First-principles data

At the DFT (PBEsol) level, rhombohedral Hf2CdMgO6 (space group No. 146) shows a hole mass (harmonic mean over directions) of 1.488 m_e.
According to DFT (PBEsol), karelianite (vanadium sesquioxide) (-0.75% biaxial strain in the (0001) plane) (remark: doubtful) has a density of states within about 0.2 eV of the Fermi level of 0.311 states/eV per atom and a spin polarisation near the Fermi level of 5.61 %.
At the DFT (PBE) level, Sr2OS (space group R-3m) shows a density of 4.144 g/cm³, a mean distance to the nearest neighbour of 2.764 Å, a lattice constant a of 3.965 Å, a lattice constant c of 19.72 Å and a mean distance from the S site to its 6 nearest neighbours of 2.941 Å.
At the DFT (PBE) level, hexagonal TaTi2C2Si (space group No. 186) shows a volume of 12.3 Å³/atom.
At the DFT (PBEsol) level, BAlSb2 (space group P3m1) shows a density of 5.037 g/cm³, a mean distance to the nearest neighbour of 2.382 Å, a lattice constant a of 3.969 Å, a lattice constant c of 6.797 Å and a mean distance from the B site to its 4 nearest neighbours of 2.368 Å.
Experimentally, HfO2 (monoclinic, P21/c) has a highest zone-centre phonon of 774 cm⁻¹ (highest Raman-active mode, Raman spectroscopy). According to DFT (PBEsol), anatase hafnium oxide (remark: without LO-TO splitting) has a top optical phonon of 656 cm-1.
At the rSCAN level, monoclinic VNbO5 (space group No. 8) (+0.8% biaxial strain in the (001) plane) shows a hole mass (harmonic mean over directions) of 2.072 m_e.
At the DFT-LDA level, rhombohedral VTaB2 (space group No. 166) (on the lattice of TaVC2) shows a density of states within about 0.2 eV of the Fermi level of 0.235 states/eV per atom and a mean Fermi velocity of 4.953 10⁵ m/s.